{"formula": "cubic scandium oxide", "sg": "Ia-3, cubic", "case": "diffusion of interstitial C, path: the lowest for long-range travel, charge -2", "xc": "hybrid DFT (HSE06)", "remark": "a rival form or path lies close; not checked against measurements", "lowest principal component of the activation elastic dipole tensor, transition state minus the orientation average of the ground state (positive if the crystal expands) [eV]": -13.0, "middle eigenvalue of ΔP = P_saddle − ⟨P_ground state⟩, with ⟨ ⟩ the average over orientations (positive for lattice expansion) [eV]": -2.1, "ΔP_max, largest principal elastic dipole of the transition state after subtracting the orientation-averaged ground-state dipole (positive for dilatation of the crystal) [eV]": 9.2}
{"formula": "a single Os adatom on monolayer MoTe2", "xc": "HSE06+D3(BJ)//r2SCAN+rVV10", "remark": "the same calculation in r2SCAN+rVV10 missed its lab check on metal adatoms; the adatom is metastable, as it's lower once it enters or rearranges the surface", "Ead, free-atom reference (negative for exothermic adsorption) [eV]": -2.884}
{"formula": "a shorted capacitor of polar (Pca21) Hf0.5Zr0.5O2 (001) on Ti-ended TiN(111) and under Mo(110)", "case": "8 cation planes thick, ordered alloy, rock-salt TiN and bcc Mo strained to fit the film, abrupt single-domain model, polarization counted from cubic fluorite, polarized away from the top interface", "xc": "PBEsol with a finer k-mesh on r2SCAN+rVV10 geometries", "remark": "the same calculation in HSE06 missed its lab check; the film became distorted at an interface", "φBn at the interface where P points from the electrode into the film [eV]": 1.28, "n-type Schottky barrier with polarisation pointing towards the interface [eV]": 0.29, "depth of the valence-band maximum below the electrode Fermi level (P away from the interface) [eV]": 2.72, "hole SBH at the interface on the head side of the polarization vector [eV]": 3.70}
{"formula": "In_Hf near the a-HfO₂/a-InGaZnO₄ interface", "case": "0.4 Å inside a-HfO₂ from interface #1, 6 oxygen neighbours, Fermi level at the amorphous InGaZnO₄ VBM, relative to bulk tetragonal In and hcp Hf", "xc": "hybrid DFT (HSE06)", "remark": "one site in one model; not converged with the cell's size; a hybrid's energy for a metal is a doubtful reference; not checked against measurements", "formation energy for a defect charge of 0 [eV]": 7.68, "formation energy for a defect charge of -1 [eV]": 8.83}
{"formula": "amorphous In-Ga-Zn oxide (In:Ga:Zn = 1:4:1)", "case": "O atom (bonded to 1 In, 2 Ga and 1 Zn at 1.85 to 2.24 Å), defect-free, quenched sample 3", "xc": "DFT (r2SCAN)", "remark": "such values missed their lab check; a learned potential made the glass", "¹⁷O C_Q [MHz]": -2.00, "quadrupole asymmetry parameter η": 0.89}
{"formula": "amorphous In-Ga-O with In:Ga = 2:1", "case": "O atom (bonded to 4 In at 2.11 to 2.43 Å), no defects, quench #7", "xc": "HSE06 on r2SCAN geometries", "remark": "such values missed their lab check; a learned potential made the glass", "¹⁷O C_Q [MHz]": 2.92}
{"formula": "bare α-Al2O3(1-102)", "case": "etch step *AlF + HF(g) → *AlF-F + H (on 1 O), where F is shared with Al (HF splitting its H-F bond; once the site has reacted with 1 HF), 1.22 nm² cell", "xc": "r2SCAN+rVV10", "zero-point energy correction to the reaction energy relative to the separated reactants [eV]": 0.14}
{"formula": "reaction Al(N(CH3)2)* → Al* + N(CH3)2* on Al/Rh-terminated RhAl(110) precovered with 5.9 P per nm²", "case": "slab cell with a surface area of 1.01 nm²", "xc": "rev-vdW-DF2", "remark": "the barrier may be too high, as the path starts above the reactants' lowest state; the surface itself rearranges", "aluminum-nitrogen distance in the activated complex (bond being broken) [Å]": 3.28, "ν_imag of the transition state (magnitude, slab frozen) [cm-1]": 14, "transition-state net Bader charge of the adsorbate [e]": 1.11, "ZPVE correction to the forward barrier height [eV]": -0.04}